Simulation summary

Compound	Case	Functional	Remark	Thermochemical onset at 0 K [eV]
gas-phase ion-pair formation e⁻ + InCl3(NHMe2) → InCl3⁻ + HNMe2⁺ + e⁻	-	PBE0-D3(BJ)//ωB97X-D3(BJ)	not checked against measurements	7.07
gas-phase electron-impact dissociative ionization e + NHCl2 → NHCl⁺ + Cl + 2e	-	PBE0-D3(BJ)//ωB97X-D3(BJ)	not checked against measurements; a ground state's spin is unsure	12.35
gas-phase dissociative ionization e⁻ + SeMe(iPr) → SeMe + iPr⁺ + 2 e⁻	-	CCSD(T)//ωB97X-D3(BJ)	not checked against measurements	9.97
polar dissociation of an isolated GaCl2(OCH2CF3) molecule by electron impact to isomerized GaCl(OCH2CF3)⁺ and Cl⁻	-	B2GP-PLYP-D3(BJ)//ωB97X-D3(BJ)	not checked against measurements	8.24
SnOF⁻ + F dissociation channel of electron attachment to an isolated SnOF2 molecule	-	B2GP-PLYP-D3(BJ)//ωB97X-D3(BJ)	not checked against measurements	0.53
the gas-phase dissociative ionization e⁻ + GaI → Ga⁺ + I + 2 e⁻	-	PBE0-D3(BJ)//ωB97X-D3(BJ)	not checked against measurements	9.53
the gas-phase dissociative ionization e⁻ + Si(CF3)3 → Si(CF3)2⁺ (rearranged) + CF3 + 2 e⁻	-	ωB97M-V//ωB97X-D3(BJ)	not checked against measurements	10.12
gas-phase electron-impact dissociative ionization e + CF3CF=CHF → CHFCFCF2⁺ + F + 2e	parent molecule: (Z)-1,2,3,3,3-pentafluoropropene	ωB97M-V//ωB97X-D3(BJ)	-	12.92
gas-phase ion-pair formation e⁻ + Se(vinyl)Cl → Se(vinyl)⁺ (rearranged) + Cl⁻ + e⁻	-	ωB97M-V//ωB97X-D3(BJ)	not checked against measurements; a ground state's spin is unsure	7.49
gas-phase ion-pair formation e⁻ + ZnEt(vinyl) → ZnEt⁺ + C2H3⁻ + e⁻	-	ωB97M-V//ωB97X-D3(BJ)	not checked against measurements	9.69
the gas-phase dissociative electron attachment e⁻ + AlPhCl2 → AlCl2 + Ph⁻	-	B2GP-PLYP-D3(BJ)//ωB97X-D3(BJ)	not checked against measurements	3.01
RhH⁻ formation through loss of neutral CO in DEA to gaseous RhH(CO)	-	r2SCAN-D4//ωB97X-D3(BJ)	not checked against measurements	1.47